{"formula": "monoclinic Rb5KBr6", "sg": "Cm, monoclinic", "xc": "r²SCAN", "me* [mₑ]": 0.39}
{"formula": "trigonal Ru2CaBa3O9", "sg": "P-3m1, trigonal", "case": "Fe substituting for Ru (Fe_Ru), 16.7% Fe doping", "xc": "GGA-PBEsol", "D(E) averaged from about 0.4 eV below to about 0.4 eV above EF [states/eV per atom]": 0.254, "net spin magnetic moment per cell [μ_B]": 0.000, "max. atomic spin moment ms [μ_B]": 2.026}
{"formula": "triclinic Pd2LaMg10", "sg": "P-1, triclinic", "case": "neutral Mg vacancy (V_Mg) (10-fold site), supercell of 26 atoms", "xc": "r²SCAN", "mean outward relaxation of the nearest neighbours around the defect [Å]": -0.040, "maximum host-atom displacement [Å]": 0.181}
{"formula": "MgSiO3 post-perovskite", "case": "(110) surface, 5.2 Å thick film", "xc": "PBEsol+D3(BJ)", "ionization energy [eV]": 6.7}
{"formula": "Sn3TeSeS4", "case": "2D slab", "xc": "GGA-PBEsol", "remark": "doubtful", "ionization energy [eV]": 6.0}
{"formula": "ScTaO4", "sg": "Pmn21", "case": "(100) surface, 7.8 Å film", "xc": "r²SCAN", "EA [eV]": 2.6}
{"formula": "orthorhombic AuAsTe", "sg": "Pca21, orthorhombic", "case": "2D slab, 2L", "xc": "rVV10", "ionization energy [eV]": 4.8}
{"formula": "monoclinic PtBa3As4", "sg": "C2/m, monoclinic", "case": "Au substituting for Pt (Au_Pt), on 1 of 5 sublattice sites", "xc": "r²SCAN", "unit-cell edge length a [Å]": 7.785, "b lattice parameter [Å]": 16.32, "c lattice constant [Å]": 5.115, "average bond length at the dopant site (4 nearest neighbors) [Å]": 2.616, "change in average atomic volume [%]": 0.779}
{"formula": "monoclinic AgAu8Pd2", "sg": "C2/m, monoclinic", "case": "(100) surface, 14.0 Å thick film", "xc": "optB88-vdW", "remark": "doubtful: it includes the strain energy of another functional's geometry", "E_surf [J/m^2]": 1.6}
{"formula": "rhombohedral GaCuSi2O6", "sg": "R3, rhombohedral", "case": "neutral antisite Ga on the Cu sublattice (Ga_Cu), supercell of 40 atoms", "xc": "r²SCAN", "calculated largest energy gap near the Fermi level [eV]": 0.903, "calculated highest occupied to lowest unoccupied eigenvalue gap [eV]": 0.827}
{"formula": "monoclinic TaSnTiS6", "sg": "Cm, monoclinic", "xc": "HSE06+D3(BJ)", "remark": "doubtful: it includes the strain energy of another functional's geometry", "formation energy [eV/atom]": -1.1}
{"formula": "tetragonal MoWTa2", "sg": "P4/mmm, tetragonal", "case": "(110) surface, 6.8 Å thick film", "xc": "GGA-PBEsol", "electron work function [eV]": 4.8}